DFT results

When a surface Si atom (bonded to 3 C, and to Cl of the adsorbate; 0.1 Å below the adsorbate-free surface's top heavy atom; Si-C 1.78 to 1.89 Å, Si-adsorbate Cl 2.26 Å) beside intact adsorbed HfCl4 on unterminated 4H-SiC(11-20) surface (coverage 0.93 per nm²) is calculated with r2SCAN on r2SCAN+rVV10 geometries, the Bader charge of Si (ground state) is 2.75 e and the Bader charge of Si (with the core hole, counting its charge) is 1.92 e.